Q: What does AM05 give for a Ni4TiMg3(110) slab (P4/mmm, tetragonal) (d_slab = 10.5 Å) (remark: doubtful: it includes the strain energy of another functional's geometry)?
A: The surface energy is 1.70 J/m².

Q: What does LDA give for a ZnAg4Ca5(101) slab (P4/mmm, tetragonal) (d_slab = 14.3 Å) (remark: doubtful: it includes the strain energy of another functional's geometry)?
A: The surface energy is 0.96 J/m².